Computed values

Formula  Case  Theory  Remark  Result
amorphous gallium zinc oxide with an atomic Ga:Zn ratio of 1:1  O atom (bonded to 3 Ga; 3.19 Å from the defect) at an O vacancy holding two H (charge +2; as one H on metal and a hydroxyl; the missing O was bonded to 2 Ga and 2 Zn; nearest metals Ga at 1.8 Å, Zn at 2.6 Å, Zn at 2.9 Å, Ga at 3.0 Å and Zn at 3.1 Å)  HSE06 on r²SCAN geometries  such values missed their lab check; a learned potential made the glass  ¹⁷O quadrupole coupling C_Q (eQV_zz/h) 6.07 MHz
a-In–Ga–Zn–O with cation ratio In:Ga:Zn = 4:2:3  O atom (bonded to 2 In and 1 Ga at 1.81 to 2.17 Å), pristine structure from quench run 3  HSE06 on r²SCAN geometries  such values missed their lab check; a learned potential made the glass  ¹⁷O quadrupole coupling C_Q (eQV_zz/h) 5.24 MHz
amorphous In$_2$O$_3$ (a-In$_2$O$_3$)  O atom (bonded to 4 In; 2.99 Å from the defect) at an O vacancy (charge 0; the missing O was bonded to 3 In; nearest metals In at 1.7 Å, In at 2.0 Å, In at 2.6 Å, In at 3.8 Å and In at 3.8 Å)  r2SCAN meta-GGA  such values missed their lab check; a learned potential made the glass; it may ionize in a larger cell  ¹⁷O quadrupole coupling C_Q (eQV_zz/h) 1.80 MHz; quadrupolar asymmetry parameter η$_Q$ 0.89
a-In–Ga–Zn–O with cation ratio In:Ga:Zn = 1:1:2  O atom (bonded to 1 In and 3 Zn; 3.37 Å from the defect) at interstitial H (charge -1; as H on metal; nearest metals Zn at 1.7 Å, Ga at 1.7 Å, Zn at 2.9 Å, Zn at 3.0 Å and In at 3.3 Å)  r2SCAN meta-GGA  such values missed their lab check; a learned potential made the glass; usually not the lowest form at this charge; includes a lasting rearrangement of the glass; the sign means little, as η is near 1  ¹⁷O quadrupole coupling C_Q (eQV_zz/h) -2.09 MHz; quadrupolar asymmetry parameter η$_Q$ 0.96
amorphous indium zinc oxide with an atomic In:Zn ratio of 1:2  O atom (bonded to 1 In and 3 Zn; 3.71 Å from the defect) at interstitial H (charge -1; as a hydroxyl; nearest metals Zn at 2.3 Å, Zn at 2.4 Å, Zn at 2.5 Å, In at 2.8 Å and Zn at 3.0 Å)  r2SCAN meta-GGA  such values missed their lab check; a learned potential made the glass; metals trap two of the electrons, and in HSE06 such forms are almost never as stable as charge +1  ¹⁷O quadrupole coupling C_Q (eQV_zz/h) 2.35 MHz; quadrupolar asymmetry parameter η$_Q$ 0.53
low-density amorphous InGaZnO$_4$ (5.53 g/cm³)  O atom (bonded to 1 In, 1 Ga and 1 Zn; 3.03 Å from the defect) at interstitial H (charge -1; as a hydroxyl; nearest metals Ga at 2.4 Å, In at 2.6 Å, In at 2.8 Å, Ga at 2.8 Å and In at 2.8 Å)  LAK on r²SCAN geometries  such values missed their lab check; a learned potential made the glass; the structure isn't a minimum in HSE06; metals trap two of the electrons, and in HSE06 such forms are almost never as stable as charge +1; includes a lasting rearrangement of the glass  ¹⁷O quadrupole coupling C_Q (eQV_zz/h) 5.12 MHz
amorphous In-Ga-Zn oxide (In:Ga:Zn = 1:3:2)  O atom (neighbours Ga at 1.90 Å (which has 3 O), Ga at 1.91 Å (4 O), Zn at 2.17 Å (5 O), In at 2.19 Å (5 O); 2.96 Å from the defect) at an O vacancy (charge 0; the missing O was bonded to 1 In and 2 Ga; nearest metals Ga at 1.5 Å, Ga at 1.6 Å, In at 2.7 Å, Zn at 3.3 Å and In at 3.5 Å)  LAK on r²SCAN geometries  such values missed their lab check; a learned potential made the glass; the sign means little, as η is near 1  ¹⁷O quadrupole coupling C_Q (eQV_zz/h) -3.00 MHz; quadrupolar asymmetry parameter η$_Q$ 0.85
amorphous In-Zn oxide (In:Zn = 5:1)  O atom (bonded to 3 In and 1 Zn; 3.61 Å from the defect) at an O vacancy holding two H (charge 0; as two H on metals; the missing O was bonded to 3 In; nearest metals In at 2.0 Å, In at 2.1 Å, In at 2.3 Å, In at 2.8 Å and In at 3.3 Å)  HSE06 on r²SCAN geometries  such values missed their lab check; a learned potential made the glass  ¹⁷O quadrupole coupling C_Q (eQV_zz/h) -1.04 MHz
a-In–Ga–Zn–O with cation ratio In:Ga:Zn = 1:4:1  O atom (bonded to 1 In and 2 Ga; 2.72 Å from the defect) at an O vacancy (charge 0; the missing O was bonded to 1 In and 2 Ga; nearest metals In at 1.1 Å, Ga at 1.5 Å, Ga at 3.2 Å, Ga at 3.3 Å and Ga at 3.4 Å)  HSE06 on r²SCAN geometries  such values missed their lab check; a learned potential made the glass; includes a lasting rearrangement of the glass  ¹⁷O quadrupole coupling C_Q (eQV_zz/h) 6.03 MHz
a-In–Ga–Zn–O with cation ratio In:Ga:Zn = 1:3:6  O atom (bonded to 3 Ga; 3.51 Å from the defect) at interstitial H (charge -1; as a hydroxyl; nearest metals Zn at 2.4 Å, Zn at 2.5 Å, Zn at 2.6 Å, Ga at 2.6 Å and Zn at 3.0 Å)  LAK on r²SCAN geometries  such values missed their lab check; a learned potential made the glass; metals trap two of the electrons, and in HSE06 such forms are almost never as stable as charge +1; includes a lasting rearrangement of the glass  ¹⁷O quadrupole coupling C_Q (eQV_zz/h) 5.57 MHz
amorphous indium gallium oxide with an atomic In:Ga ratio of 1:1  O atom (bonded to 2 In and 2 Ga at 1.87 to 2.54 Å), pristine structure from quench run 1  LAK on r²SCAN geometries  such values missed their lab check; a learned potential made the glass  ¹⁷O quadrupole coupling C_Q (eQV_zz/h) 3.65 MHz
amorphous Ga2O3  O atom (bonded to 4 Ga at 1.90 to 2.30 Å), defect-free, quenched sample 3  LAK on r²SCAN geometries  such values missed their lab check; a learned potential made the glass  ¹⁷O quadrupole coupling C_Q (eQV_zz/h) 3.70 MHz
amorphous indium zinc oxide with an atomic In:Zn ratio of 1:3  O atom (bonded to 2 In and 1 Zn at 2.08 to 2.14 Å), pristine structure from quench run 4  r2SCAN meta-GGA  such values missed their lab check; a learned potential made the glass  ¹⁷O quadrupole coupling C_Q (eQV_zz/h) 4.23 MHz; quadrupolar asymmetry parameter η$_Q$ 0.69
amorphous In-Ga oxide (In:Ga = 3:1)  O atom (bonded to 4 In; 3.74 Å from the defect) at an O vacancy (charge 0; the missing O was bonded to 3 In and 1 Ga; nearest metals In at 1.9 Å, In at 2.2 Å, In at 2.5 Å, Ga at 3.1 Å and Ga at 3.5 Å)  HSE06 on r²SCAN geometries  such values missed their lab check; a learned potential made the glass; it may ionize in a larger cell; includes a lasting rearrangement of the glass; the sign means little, as η is near 1  ¹⁷O quadrupole coupling C_Q (eQV_zz/h) 2.39 MHz
a-In–Ga–Zn–O with cation ratio In:Ga:Zn = 5:1:6  O atom (bonded to 2 In and 2 Zn; 2.75 Å from the defect) at interstitial H (charge -1; as H on metal; nearest metals In at 1.9 Å, In at 1.9 Å, In at 2.8 Å, Zn at 3.0 Å and Zn at 3.2 Å)  LAK on r²SCAN geometries  such values missed their lab check; a learned potential made the glass; usually not the lowest form at this charge; the sign means little, as η is near 1  ¹⁷O quadrupole coupling C_Q (eQV_zz/h) 0.83 MHz
amorphous gallium zinc oxide with an atomic Ga:Zn ratio of 1:2  O atom (bonded to 1 Ga and 3 Zn; 2.65 Å from the defect) at an O vacancy holding one H (charge +1; as H on metal; the missing O was bonded to 2 Ga and 1 Zn; nearest metals Ga at 1.7 Å, Zn at 2.9 Å, Ga at 3.0 Å, Zn at 3.4 Å and Zn at 3.4 Å)  LAK on r²SCAN geometries  such values missed their lab check; a learned potential made the glass  ¹⁷O quadrupole coupling C_Q (eQV_zz/h) 2.22 MHz
a-In–Ga–Zn–O with cation ratio In:Ga:Zn = 10:1:1  O atom (bonded to 4 In; 3.00 Å from the defect) at an O vacancy holding one H (charge +1; as H on metal; the missing O was bonded to 3 In; nearest metals In at 2.0 Å, In at 2.3 Å, In at 2.4 Å, In at 3.1 Å and In at 3.6 Å)  HSE06 on r²SCAN geometries  such values missed their lab check; a learned potential made the glass  ¹⁷O quadrupole coupling C_Q (eQV_zz/h) 3.74 MHz
a-In–Ga–Zn–O with cation ratio In:Ga:Zn = 4:1:1  O atom (bonded to 4 In; 2.94 Å from the defect) at an O vacancy holding two H (charge +2; as one H on metal and a hydroxyl; the missing O was bonded to 3 In and 1 Zn; nearest metals Zn at 1.9 Å, In at 2.1 Å, In at 2.2 Å, In at 2.4 Å and In at 3.6 Å)  LAK on r²SCAN geometries  such values missed their lab check; a learned potential made the glass  ¹⁷O quadrupole coupling C_Q (eQV_zz/h) 1.80 MHz
amorphous In-Ga-Zn oxide (In:Ga:Zn = 2:1:1)  O atom (bonded to 4 In; 2.95 Å from the defect) at an O vacancy holding two H (charge +2; as one H on metal and a hydroxyl; the missing O was bonded to 1 In, 1 Ga and 1 Zn; nearest metals Ga at 1.8 Å, Zn at 2.1 Å, In at 2.1 Å, Ga at 3.0 Å and Zn at 3.6 Å)  HSE06 on r²SCAN geometries  such values missed their lab check; a learned potential made the glass; includes a lasting rearrangement of the glass  ¹⁷O quadrupole coupling C_Q (eQV_zz/h) -2.80 MHz
a-In–Ga–Zn–O with cation ratio In:Ga:Zn = 2:2:1  O atom (bonded to 2 In and 1 Ga at 1.85 to 2.15 Å), pristine structure from quench run 6  r²SCAN with semicore states  such values missed their lab check; a learned potential made the glass  ¹⁷O quadrupole coupling C_Q (eQV_zz/h) 2.84 MHz
a-In–Ga–Zn–O with cation ratio In:Ga:Zn = 3:1:1  O atom (bonded to 2 In and 2 Ga; 3.05 Å from the defect) at an O vacancy (charge 0; the missing O was bonded to 1 In and 2 Ga; nearest metals Ga at 1.6 Å, In at 1.7 Å, Ga at 2.4 Å, Zn at 2.6 Å and In at 3.4 Å)  LAK on r²SCAN geometries  such values missed their lab check; a learned potential made the glass  ¹⁷O quadrupole coupling C_Q (eQV_zz/h) 2.34 MHz
a-In–Ga–Zn–O with cation ratio In:Ga:Zn = 2:3:1  O atom (neighbours Ga at 1.95 Å (which has 4 O), In at 2.22 Å (5 O), In at 2.25 Å (6 O), In at 2.47 Å (5 O); 3.87 Å from the defect) at interstitial H (charge -1; as H on metal; nearest metals Ga at 1.5 Å, Ga at 1.9 Å, Ga at 3.1 Å, Ga at 3.6 Å and In at 3.8 Å)  LAK on r²SCAN geometries  such values missed their lab check; a learned potential made the glass; usually not the lowest form at this charge; includes a lasting rearrangement of the glass  ¹⁷O quadrupole coupling C_Q (eQV_zz/h) 2.41 MHz; quadrupolar asymmetry parameter η$_Q$ 0.41
amorphous In-Ga-Zn oxide (In:Ga:Zn = 1:2:1)  O atom (bonded to 1 In and 2 Ga; 3.32 Å from the defect) at an O vacancy (charge 0; the missing O was bonded to 3 In and 1 Ga; nearest metals In at 1.3 Å, Ga at 2.0 Å, In at 2.4 Å, In at 2.5 Å and Zn at 3.1 Å)  LAK on r²SCAN geometries  such values missed their lab check; a learned potential made the glass  ¹⁷O quadrupole coupling C_Q (eQV_zz/h) 5.07 MHz
a-In–Ga–Zn–O with cation ratio In:Ga:Zn = 2:1:2  O atom (bonded to 2 In, 1 Ga and 1 Zn; 2.68 Å from the defect) at interstitial H (charge -1; as a hydroxyl; nearest metals Zn at 2.4 Å, Ga at 2.5 Å, Ga at 2.6 Å, In at 2.8 Å and Ga at 2.8 Å)  LAK on r²SCAN geometries  such values missed their lab check; a learned potential made the glass; the structure isn't a minimum in HSE06; it may ionize in a larger cell; metals trap two of the electrons, and in HSE06 such forms are almost never as stable as charge +1; includes a lasting rearrangement of the glass  ¹⁷O quadrupole coupling C_Q (eQV_zz/h) -2.58 MHz
amorphous indium gallium oxide with an atomic In:Ga ratio of 2:1  O atom (bonded to 2 In and 1 Ga at 1.81 to 2.12 Å), pristine structure from quench run 1  HSE06 on r²SCAN geometries  such values missed their lab check; a learned potential made the glass  ¹⁷O quadrupole coupling C_Q (eQV_zz/h) 5.69 MHz
a-In–Ga–Zn–O with cation ratio In:Ga:Zn = 3:1:2  O atom (bonded to 3 In and 1 Zn; 2.78 Å from the defect) at interstitial H (charge -1; as H on metal; nearest metals In at 1.8 Å, Zn at 1.8 Å, In at 2.8 Å, Zn at 2.8 Å and Zn at 3.0 Å)  LAK on r²SCAN geometries  such values missed their lab check; a learned potential made the glass; usually not the lowest form at this charge; includes a lasting rearrangement of the glass  ¹⁷O quadrupole coupling C_Q (eQV_zz/h) 3.33 MHz
amorphous indium zinc oxide with an atomic In:Zn ratio of 2:1  O atom (bonded to 3 In and 1 Zn; 2.99 Å from the defect) at an O vacancy holding one H (charge -1; as H on metal; the missing O was bonded to 3 In; nearest metals In at 1.5 Å, In at 2.1 Å, In at 2.4 Å, Zn at 2.4 Å and In at 3.6 Å)  LAK on r²SCAN geometries  such values missed their lab check; a learned potential made the glass; it may ionize in a larger cell; metals trap two of the electrons, and in HSE06 such forms are almost never as stable as charge +1; includes a lasting rearrangement of the glass  ¹⁷O quadrupole coupling C_Q (eQV_zz/h) 2.10 MHz
amorphous In-Ga-Zn oxide (In:Ga:Zn = 5:1:3)  O atom (neighbours Ga at 1.80 Å (which has 3 O), Zn at 1.91 Å (4 O), Zn at 1.96 Å (4 O); 2.73 Å from the defect) at an O vacancy holding one H (charge -1; as H on metal; the missing O was bonded to 2 In, 1 Ga and 1 Zn; nearest metals Ga at 2.0 Å, In at 2.2 Å, In at 2.2 Å, Zn at 2.3 Å and In at 3.4 Å)  r2SCAN meta-GGA  such values missed their lab check; a learned potential made the glass; it may ionize in a larger cell; metals trap two of the electrons, and in HSE06 such forms are almost never as stable as charge +1  ¹⁷O quadrupole coupling C_Q (eQV_zz/h) 5.09 MHz; quadrupolar asymmetry parameter η$_Q$ 0.80
amorphous In-Zn oxide (In:Zn = 1:5)  O atom (bonded to 4 Zn at 1.95 to 2.10 Å), defect-free, quenched sample 2  r²SCAN with semicore states  such values missed their lab check; a learned potential made the glass  ¹⁷O quadrupole coupling C_Q (eQV_zz/h) -1.66 MHz